Simulation summary

LaCl3(10-10) facet, reaction La* + Cl* + C2H6(g) → La(C2H5)* + HCl(g) at a top La atom (originally bonded to 8 Cl), 1.96 nm² cell
functional: ωB97M-V//r2SCAN+rVV10
remark: not checked against measurements
reaction energy of the ligand's uptake: 2.85 eV

amorphous In-Ga-Zn oxide (In:Ga:Zn = 4:1:1), In atom (bonded to 6 O; 3.07 Å from the defect) at an O vacancy (charge +2; the missing O was bonded to 4 In; nearest metals In at 2.2 Å, In at 2.5 Å, In at 2.5 Å, In at 2.6 Å and In at 3.1 Å)
functional: r²SCAN
remark: not checked against measurements; a learned potential made the glass; without the cell's charged background, about 0.2 eV higher per unit of positive charge; with the core hole its sign may differ
initial-state indium 1s core-electron binding energy minus its mean value in the film without defects: 0.47 eV
initial-state In 1s core-level binding energy shift relative to the same atom in the defect-free structure: 0.13 eV

amorphous multicomponent oxide with In, Ga and Zn cations in a mole ratio of 2:3:1, Ga atom (bonded to 4 O; 2.87 Å from the defect) at an O vacancy with one H 2.6 Å away (charge -1; as H on metal; the missing O was bonded to 3 In; the metals nearest to the vacant site are In at 1.5 Å, In at 2.0 Å, In at 2.3 Å, Ga at 3.1 Å and Zn at 3.2 Å)
functional: r²SCAN
remark: not checked against measurements; a learned potential made the glass; metals trap two of the electrons, and in HSE06 such forms are almost never as stable as charge +1; without the cell's charged background, about 0.2 eV higher per unit of positive charge; with the core hole its sign may differ
initial-state gallium 1s core-electron binding energy minus its mean value in the film without defects: -0.07 eV
initial-state Ga 1s core-level binding energy shift relative to the same atom in the defect-free structure: 0.07 eV

α-cristobalite SiO2(101) surface with 4.9 single silanol groups per nm², band of the symmetric C-H stretch of CH3 bonded to C (one mode per cell) at the reacting site after the step O-H* + Hf(MeCp)2Me(OMe) → O-Hf(MeCp)Me(OMe)* + MeCpH, 1.6 nm² cell
functional: GGA-PBEsol
remark: not checked against measurements; the product may have lower forms
surface-normal component of the infrared intensity per cell: 13 km/mol

amorphous multicomponent oxide with In, Ga and Zn cations in a mole ratio of 10:1:1, O atom (bonded to 3 In; to 3 In and 1 Zn without the defect; 2.25 Å from the defect) at an O vacancy (charge +2; the missing O was bonded to 4 In; nearest metals In at 2.1 Å, In at 2.4 Å, In at 2.4 Å, In at 2.7 Å and In at 3.6 Å)
functional: LAK on r2SCAN geometries
remark: such values missed their lab check; a learned potential made the glass
C_Q (e²qQ/h) of ¹⁷O: 4.71 MHz

amorphous multicomponent oxide with In, Ga and Zn cations in a mole ratio of 1:3:2, O atom (bonded to 1 In and 2 Ga; 2.84 Å from the defect) at an O vacancy holding one H (charge +1; as H on metal; the missing O was bonded to 2 Ga and 2 Zn; nearest metals Zn at 1.7 Å, Ga at 1.9 Å, Ga at 2.3 Å, Zn at 2.4 Å and Ga at 3.4 Å)
functional: HSE06 on r2SCAN geometries
remark: such values missed their lab check; a learned potential made the glass
C_Q (e²qQ/h) of ¹⁷O: 5.32 MHz

Si dangling bond bonded to two Si atoms and one O atom near the SiO2/strained Si0.75Ge0.25(001) interface, Si0.75Ge0.25 at the in-plane lattice constant of Si, 0.7 Å into the Si0.75Ge0.25 from interface 2, total charge +1, reaction: Si-F → bare Si + F in a nearby bond
functional: r²SCAN
remark: one path at one site in one model; more than one step, with one saddle converged; not checked against measurements
reverse activation energy: 1.15 eV

Mo3Al in Pm-3n, freestanding 0.61-nm-thick (110)-oriented thin film, 7 atomic layers, both faces Mo-terminated and cut 0.87 Å above the next Al layer
functional: RPBE on rescaled r2SCAN geometries
remark: functionals differ widely on its moments
maximum atomic magnetic moment: 0.15 μ_B
minimum local magnetic moment (negative if antiparallel to the largest): 0.00 μ_B
net total of the atom-resolved magnetic moments (14-atom cell): 0.72 μ_B

C2H2 adsorbed on the TiSi2 (131) facet terminated by silicon and titanium (C54 structure, a axis shortest, c axis longest)
functional: optB88-vdW//rev-vdW-DF2
remark: the same calculation in rev-vdW-DF2 missed its lab check
adsorption energy E_ads (negative = bound): -2.84 eV
E_f (vs. CH4(g), H2(g)): 1.59 eV

SiO2 on (001)-oriented Si with 1.5% compressive biaxial strain applied, Si atom (bonded to 3 Si at 2.35 to 2.51 Å; 2.0 Å from the defect's centre; 6.2 Å into the Si from the interface) at a Si vacancy (charge 0; 7.7 Å into the Si from the interface) in a stack
functional: HSE06 ΔSCF
remark: atoms' shifts narrowly missed their lab check; one small model of the interface; the frozen core made Si's shifts 12% too large in test molecules
Si 2p core-level shift relative to the mean binding energy inside defect-free Si: 0.20 eV

VN in P-6m2, Zn migration by the vacancy mechanism, on V's site, paired with a vacancy of V
functional: RPBE on r2SCAN geometries
remark: not checked against measurements; a structure wasn't relaxed in its final electronic state; activation energies built on it missed their lab check
in-plane migration barrier, (001) plane: 2.52 eV
upper bound on the 3D migration barrier: 2.92 eV
peak energy of the highest impurity–vacancy exchange step, measured from the most strongly bound impurity–vacancy pair: 1.00 eV

a single Ni adatom on Ti(0001) under 3% of biaxial tension
functional: RPBE
remark: the same calculation in r2SCAN+rVV10 missed its lab check on metal adatoms; the adatom is metastable, as it's lower once it enters or rearranges the surface
energy of adsorption from the free atom (negative for stable adsorption): -4.337 eV

freestanding (111)-oriented nonpolar Pbcn Hf0.5Zr0.5O2 thin film with a thickness of 5 cation layers, indexed on a 4.9 × 5.7 × 5.2 Å cell, Hf and Zr in alternate planes, with 2 × (O replaced by NH) on each face per 48 Å² cell
functional: LDA on r2SCAN+rVV10 geometries
remark: not checked against measurements; the bare film is only metastable; it may have no barrier to the lower form; only metastable
reaction energy ΔE per replacement of O with NH on the pristine film, consuming NH3 and releasing H2O (negative if favourable): 1.132 eV

ferroelectric orthorhombic HfO2, Ti atom occupying a Hf lattice site (TiHf), charge -1, spin 1/2, about C1 symmetry, nucleus: O with 1 Ti at 2.12 Å and 3 Hf at 2.12 to 2.22 Å, 2.12 Å from the atom with the most spin
functional: r2SCAN on HSE06 geometries
remark: the electron may be partly the host's own
e²qQ/h for ¹⁷O: -1.26 MHz
net unpaired spin inside the atomic Voronoi polyhedron: 0.011 electrons

TS3 of F⁻ attack on the Si-N bond of the SiF3-N(CH3)SiH3 cluster model of SiCN in aqueous solution, 3 further explicit waters, etchant at 1 mol/L, associative path; at this point: 2 H transfers
functional: ωB97M-V/SMD//B3LYP-D4
WBI of the Si–N bond to the leaving group: 0.51
intrinsic atomic orbital partial charge on the central silicon atom: 1.94 e
IAO partial charge of the leaving nitrogen atom: -0.91 e

Ag monomer at an A step (square microfacet) on Hf(0001)
functional: transition-state theory on PBEsol
remark: the same calculation in r2SCAN+rVV10 missed its lab check on barriers
terrace site-to-site jump frequency per path at 25 °C: 7.4e+09 s⁻¹
terrace site-to-site jump frequency per path at 100 °C: 2.1e+10 s⁻¹